DFT results

We ran DFT-r2SCAN on the chlorine–carbon complex (Cl_C–C_Si) in 4H-carborundum (4H polytype, charge +3, Cs symmetry, atom: the defect's C, with 3 C as neighbours) and found that its single-atom spring constant k_max along the stiffest direction with all other atoms clamped is 30.2 eV/Å², its on-site force constant along the intermediate principal axis (all other atoms fixed) is 29.0 eV/Å² and its self-force constant along the softest principal axis with the rest of the lattice frozen is 21.5 eV/Å². We ran r²SCAN+rVV10 on the band of the rock of CH3 bonded to Si (mixed with the antisymmetric Si-C stretch of CH3 bonded to Si; the 2nd highest in wavenumber of 3 such; 2 modes per cell) at the reacting site after the step O-H* + SiMe3(NMe2) → O-SiMe3* + HNMe2 on hydroxylated bixbyite-type In2O3(111) (3.4 bridging OH nm⁻²) (computational cell 1.8 nm² in area) (remark: not checked against measurements; noisy force constants; the product may have lower forms) and found that its per-cell infrared absorption intensity for light polarized normal to the surface is 3.5 km/mol. When gaseous WBr2 (name: tungsten dibromide) is calculated with ωB97X-D3(BJ), the harmonic vibrational frequency of mode 1 of 3 (ascending order) is 41 cm⁻¹, the harmonic vibrational frequency of mode 2 of 3 (ascending order) is 253 cm⁻¹ and the harmonic vibrational frequency of mode 3 of 3 (ascending order) is 293 cm⁻¹. We ran DFT-HSE06 on a chromium interstitial defect (Cr_i) in quartz (silicon(IV) oxide) in P3221, #154 (Δμ_i = 0 for all elements, relative to the elemental phases) (remark: a lower state may be missing; a hybrid suits this metal reservoir poorly; not checked against measurements) and found that its E_form (E_F at midgap) is 2.04 eV, its most stable charge state with the Fermi level at midgap is 1 e, its E_form at the VBM (q = +3) is -6.06 eV, its E_form at the VBM (q = +2) is -5.76 eV, its E_form at the VBM (q = +1) is -1.87 eV and its E_form at the VBM (q = 0) is 4.17 eV. We ran transition-state theory on HSE06-D3(BJ)//r²SCAN+rVV10 on the reaction N-AlMe2* + NH3 + NH3 → N-AlMe(NH2)* + CH4 + NH3 (co-reactant's ligand exchange; following N-H* + AlMe3 → N-AlMe2* + CH4; the grafted Al is bonded to one N and two NH2 of the surface) on β-phase Si3N4(0001) with surface group densities of 6.0 nm⁻² (NH2) and 6.0 nm⁻² (NH) (slab model with a 1.50 nm² lateral cell) (remark: r2SCAN+rVV10 missed its lab check on barriers) and found that its log10 of the rate coefficient in s⁻¹ for crossing the barrier out of the adsorbed state at 100 °C is -8.6, its log10 of the rate coefficient in s⁻¹ for crossing the barrier out of the adsorbed state at 200 °C is -4.4, its log10 of the rate coefficient in s⁻¹ for crossing the barrier out of the adsorbed state at 300 °C is -1.7 and its log10 of the rate coefficient in s⁻¹ for crossing the barrier out of the adsorbed state at 400 °C is 0.2. When an oxygen-for-nitrogen substitution (O_N) in aluminium nitride (charge 0, spin 1/2, about Cs symmetry, nucleus: Al with 4 N at 1.87 to 1.90 Å, 3.12 Å from the atom with the most spin, mean of 2 alike) is calculated with PBEsol on HSE06 geometries (remark: this charge is never the stable one; the isotropic part lacks core polarization), the ²⁷Al isotropic hyperfine coupling constant is 35.1 MHz and the ²⁷Al anisotropic hyperfine constant b (A∥ = a + 2b) is 1.24 MHz. We ran optB88-vdW//rev-vdW-DF2 on the decomposition of surface-bound CH2C(C)CHO to surface-bound CH2C(C)CO and hydrogen adatom on Ru(10-15) (remark: not checked against measurements) and found that its reaction energy with each species adsorbed separately is -0.05 eV. We ran DFT-PBEsol on ZrO2:In (Pca2₁, 6.25% cation-site substitution, 1.56% of O sites vacant for charge balance) (σ = 0, Zr30In2O63 SQS (one configuration), homogeneous P reversal through P4_2/nmc) (remark: not checked against measurements) and found that its polarization switching barrier is 29.9 meV per formula unit, its energy offset of the reversed-polarization state from the starting state, without dopant migration is 1.1 meV per formula unit and its P_s along c (ΔP/2) is 50.2 μC/cm2. We ran DFT-r2SCAN on an O atom (bonded to 3 In; 3.84 Å from the defect) at interstitial H (charge -1; as H on metal; nearest metals In at 2.0 Å, In at 2.0 Å, Zn at 2.4 Å, Zn at 2.8 Å and In at 3.6 Å) in a-In–Ga–Zn–O with cation ratio In:Ga:Zn = 5:1:3 (remark: such values missed their lab check; a learned potential made the glass; usually not the lowest form at this charge) and found that its C_Q(¹⁷O) is 6.06 MHz and its electric field gradient asymmetry parameter is 0.27. We ran B2GP-PLYP-D3(BJ)//ωB97X-D3(BJ) on the dissociation of GaCl(OH) into Ga(OH) and Cl in the gas phase (remark: not checked against measurements) and found that its dissociation energy at 0 K is 2.12 eV. When the aqueous cleavage of the Si-Si bond of SiF-Si across the dimer of a nine-atom cage cut from Si(100) and capped with H (a cluster model of silicon) by HF2⁻ (3 further explicit waters, etchant at 1 mol/L, associative path) is calculated with PBE0-D3(BJ)/SMD//B3LYP-D4 (remark: this method missed its lab check), the ΔG_PC relative to isolated reactants (T = 25 °C) is -72.1 kJ/mol. We ran B3LYP-D4/C-PCM with no outer waters on aqueous [Fe(HCO3)(OH)(H2O)4]⁺ (octahedral, sextet, ligand bound by 1 O, protonated at O; ligand, in any protonation state: carbonate) and found that its d(Fe–O_ligand) is 1.981 angstrom, its r(Fe-OH) is 1.839 angstrom, its minimum Fe–O(H2O) bond distance is 2.123 angstrom and its greatest iron–oxygen bond length to an aqua ligand is 2.146 angstrom. When gaseous AlH2Et⁻ (doublet, anion of: ethyldihydridoaluminium) is calculated with ωB97X-D3(BJ), the central atom–ligand distance d(Al–H) is 1.641 angstrom, the central atom–ligand distance d(Al–C) is 2.023 angstrom, the C–Al–H angle is 110 deg and the hydrogen–aluminum–hydrogen angle is 111 deg. We ran r²SCAN+rVV10 on few-layer WS2 (N = 6, stacking order AbA BcB AbA BcB AbA BcB) (site order: bottom to top, uppercase = anion) (remark: not checked against measurements) and found that its ⟨φ⟩_5 − ⟨φ⟩_4 (layer averages of the electrostatic potential at the atoms, numbered from the lowest layer) is 54.0 mV, its electron transfer into layer 5 from the underlying layer 4 is -1.73 ×10¹² cm⁻², its ⟨φ⟩_6 − ⟨φ⟩_5 (layer averages of the electrostatic potential at the atoms, numbered from the lowest layer) is -60.3 mV and its electron transfer into layer 6 from the underlying layer 5 is 1.72 ×10¹² cm⁻². When an O atom (bonded to 1 In, 1 Ga and 1 Zn; 2.91 Å from the defect) at interstitial H (charge -1; as H on metal; nearest metals Zn at 1.7 Å, Zn at 2.1 Å, Ga at 2.5 Å, In at 3.2 Å and Zn at 3.4 Å) in a-In–Ga–Zn–O with cation ratio In:Ga:Zn = 1:3:2 is calculated with DFT-r2SCAN (remark: not checked against measurements; a learned potential made the glass; usually not the lowest form at this charge; without the cell's charged background, about 0.2 eV higher per unit of positive charge; with the core hole its sign may differ), the O 1s binding energy shift without final-state effects, relative to the O average in the defect-free film is -0.45 eV and the initial-state O 1s core-level binding energy shift relative to the same atom in the defect-free structure is -0.19 eV. We ran optB88-vdW//rev-vdW-DF2 on the reaction NiCp(NO)* → Ni(cyclo[CCHCHCHCH])(NO)* + H* on Al/Ni-terminated NiAl(110) (remark: the same calculation in rev-vdW-DF2 missed its lab check) and found that its activation energy from the adsorbed reactant is 1.66 eV and its transition-state energy relative to the gas-phase reactant is -0.57 eV.